MS-PBEl run on ordered Hf₀.₁₂₅Zr₀.₈₇₅Si [Cm] (remark: doubtful: it includes the strain energy of another functional's geometry) finished: mixing enthalpy with respect to Pnma HfSi and Pnma ZrSi = 0.711 meV atom⁻¹